Simulation summary

OH-covered SiO2 (0001) surface (α-quartz model) with 9.7 silanediol-type hydroxyls per nm², counted as OH, etch step (*O)SiF3 + HF(g) + H2O(g) → *OH + H2O(g) + SiF4(g) (HF breaking the last Si-O back bond, with H2O as the proton's relay; once the site has reacted with 1 HF), cell area 1.44 nm² / RPBE//r2SCAN+rVV10 (remark: not checked against measurements) / co-adsorption energy of both molecules before reaction (negative if bound): -0.70 eV / reaction energy (from the separated reactants to the separated products): -1.08 eV / reaction energy (from the separated reactants to the adsorbed products, before desorption): -0.31 eV / desorption energy of both gaseous products: -0.77 eV
amorphous Si3N4 with 4.3 NH2 and 4.3 NH per nm², etch step (*N)3SiF + HF(g) + H2O(g) → (*N)2SiF2 + *NH + H2O(g) (HF breaking the Si-N back bond, with H2O as the proton's relay), Si site with initial d(Si–F) = 1.59 Å and d(Si–N) = 1.73, 1.76, 1.78 Å, 1.16 nm² supercell / ωB97M-V//r2SCAN+rVV10 (remark: not checked against measurements; one patch of a glass that a learned potential made; one site of one small amorphous model; the surface is metastable, as it has a lower form) / co-adsorption energy of both molecules before reaction (negative if bound): -1.37 eV / reaction energy (from the separated reactants to the separated products, at the best site found): -2.03 eV